DFT results

DFT (PBEsol) gives the (010) surface of ordered Cd0.6Hg0.4S0.2Te0.8 (P1, #1) (thickness t = 4.5 Å) an electron affinity χ of 3.62 eV.

r2SCAN+D3(BJ) predicts that a neutral Al vacancy in Ca5Mg4Al (P4/mmm) (40-atom cell) has a mean density of states in a window of roughly ±0.4 eV centred on EF of 0.738 states/eV per atom.

DFT (r2SCAN) gives Bi substituting for Ta in GdTaO4 (P2/c) (1 in 4) (remark: doubtful: it includes the strain energy of another functional's geometry) an energy of substitution of 8.20 eV.

DFT (r2SCAN) predicts that As substituting for Sb in Zn3SbI3 (Pm) (1 in 4) has a unit-cell parameter a of 7.158 angstrom, a unit-cell edge length b of 4.354 angstrom, a length of lattice vector c of 7.521 angstrom, an average nearest-neighbor distance at the 4-coordinate dopant site of 2.386 angstrom and a change in average atomic volume of -2.366 %.

DFT (r2SCAN) predicts that Li_Fe (site 1 of 2) in beta-FeSi2 (substituted fraction x = 1/8) has a unit-cell parameter a of 9.944 angstrom, a unit-cell edge length b of 7.689 angstrom, a length of lattice vector c of 7.831 angstrom, an average nearest-neighbor distance at the 8-coordinate dopant site of 2.392 angstrom and a change in average atomic volume of 2.064 %.

DFT (r2SCAN) gives Ti2Rh3Cu (P-3m1, #164) a unit-cell parameter a of 4.282 angstrom and a length of lattice vector c of 10.52 angstrom.

DFT (r2SCAN) predicts that the (100) surface of ScZr7 (Immm, #71) (thickness t = 7.8 Å) has a γ_surf of 1.85 J/m2.

PET-OMAD-S (machine-learned potential) gives In_Si (next to 3 Co and 1 Ni) in TaCoNiSi3 (R3m, #160) (substituted fraction x = 1/12) an energy of substitution of 2.20 eV.

r2SCAN+rVV10 predicts that the (100) surface of Ni2GaGe2 (Pmmn, #59) (thickness t = 4.0 Å) has a γ_surf of 1.21 J/m2.

hybrid DFT (HSE06) predicts that the (10-10) surface of Y3PdZn3Si2 (P-62m, #189) (thickness t = 17.6 Å) has a mean density of states in a window of roughly ±0.2 eV centred on EF of 0.319 states/eV per atom.

DFT (PBEsol) gives CsCuCdSe2 (Cmme, #67) a CBM effective mass of 0.25 m_0.

DFT (PBEsol) predicts that Ba4AuAg2 (C2/m, #12) has a lowest optical-branch frequency at the BZ center (negative for an imaginary mode) of 41.01 cm-1.

mBEEF predicts that S_i^× in SnPtS2Te2 (Pm, #6) (24-atom simulation cell, with respect to the elemental phases) (remark: doubtful: it includes the strain energy of another functional's geometry) has a defect formation enthalpy ΔHf of 1.19 eV.

DFT (PBEsol) gives MgIn2Ga (I-4m2, #119) a lowest optical-branch frequency at the BZ center (negative for an imaginary mode) of 77.76 cm-1.

PET-OMat-S (machine-learned potential) predicts that Ti_i^× in Ti2Ge (P4/nmm, #129) (supercell size: 24 atoms, chemical potential limit: Ti-rich) has a defect formation enthalpy ΔHf of 3.07 eV.

DFT (PBEsol) predicts that Hf5Nb3In4 (Cm, #8) (remark: doubtful: it relaxed to a cell whose proportions differ from the given one's by over 8%) has an incompressibility of 127 GPa.